* Be$_{5}$CN$_{2}$ in P6$_{3}$mc, no. 186: HSE06 heat of formation -0.7 eV per atom
* GeSbTe in P-3m1, no. 164: r2SCAN+rVV10 heat of formation 0.0 eV per atom
* HfP$_{2}$O$_{7}$ in P2$_{1}$, no. 4: r2SCAN heat of formation -2.9 eV per atom
* Zr$_{6}$Re$_{2}$Os in Cmcm, no. 63: r2SCAN heat of formation -0.3 eV per atom
* Sc$_{5}$Ta$_{2}$B$_{12}$ in P2/m, no. 10: r2SCAN heat of formation -0.9 eV per atom
* NaAlO$_{2}$ in P2$_{1}$/c, no. 14: PBEsol heat of formation -2.6 eV per atom [lab value: NaAlO2 (Pna21): formation enthalpy = -1133.1 kJ/mol, or -2.9359 eV/atom (298 K)]
* Ba5C24F8 in P3: r2SCAN heat of formation -1.4 eV per atom
* Ta3BC2 in P-3m1: r2SCAN heat of formation -0.7 eV per atom
* Cs$_{4}$B$_{6}$Sb$_{11}$ in C2/m, no. 12: HSE06 heat of formation -0.2 eV per atom
* Hg$_{2}$GaTe$_{3}$I in Cm, no. 8: r2SCAN+rVV10 heat of formation -0.3 eV per atom
* Hg$_{2}$PoTe in P2/m, no. 10: r2SCAN+rVV10 heat of formation -0.1 eV per atom
* PHF4 in Cmcm: r2SCAN+rVV10 heat of formation -2.3 eV per atom
* Ho$_{2}$Pt in Pnma, no. 62: r2SCAN heat of formation -1.1 eV per atom
* Y$_{2}$SnTe$_{7}$ in I4/mmm, no. 139: optB86b-vdW heat of formation -0.8 eV per atom
* Y$_{3}$AuO in Cmcm, no. 63: r2SCAN heat of formation -1.7 eV per atom
* K$_{2}$NaAlH$_{2}$F$_{4}$ in I4/mmm, no. 139: r2SCAN+rVV10 heat of formation -2.5 eV per atom
* In$_{2}$SbTe in P4/mmm, no. 123: r2SCAN heat of formation -0.2 eV per atom
* Ca$_{3}$AlO in Pm-3m, no. 221: r2SCAN heat of formation -1.4 eV per atom
* Li2MgB4 in R-3m: r2SCAN heat of formation -0.2 eV per atom
* ZnMn$_{2}$TaON$_{3}$ in Cm, no. 8: HSE06 heat of formation -1.0 eV per atom
* LaYSb$_{2}$Te$_{2}$ in P4mm, no. 99: r2SCAN+rVV10 heat of formation -1.4 eV per atom
* AgBi$_{8}$Cu$_{7}$O$_{8}$Se$_{2}$S$_{6}$ in Pmm2, no. 25: r2SCAN+rVV10 heat of formation -0.8 eV per atom
* CaCu$_{2}$O$_{2}$ in I4$_{1}$/amd, no. 141: r2SCAN heat of formation -1.5 eV per atom
* MnNiAl$_{4}$ in P1, no. 1: r2SCAN heat of formation -0.3 eV per atom
* Li$_{2}$H in R-3m, no. 166: r2SCAN+D3 heat of formation -0.3 eV per atom
* Al$_{6}$TeO$_{12}$ in P-1, no. 2: HSE06 heat of formation -2.6 eV per atom
* AuAlGeTe$_{4}$ in I-4, no. 82: HSE06+D3 heat of formation -0.2 eV per atom
* Li2SiN4S in I-4: r2SCAN heat of formation -0.7 eV per atom
* Hf$_{2}$Al$_{4}$C$_{5}$ in R-3m, no. 166: r2SCAN heat of formation -0.5 eV per atom
* Ni6GeO8 in Cmmm: r2SCAN+U+rVV10 heat of formation -1.3 eV per atom
* II-Ni$_{4}$Nb$_{2}$O$_{9}$: r2SCAN+U heat of formation -2.1 eV per atom
* 4H-InSb in P63mc: r2SCAN+rVV10 heat of formation -0.2 eV per atom [lab value: InSb (zincblende, F-43m): formation enthalpy = -29.3 kJ/mol (298 K)]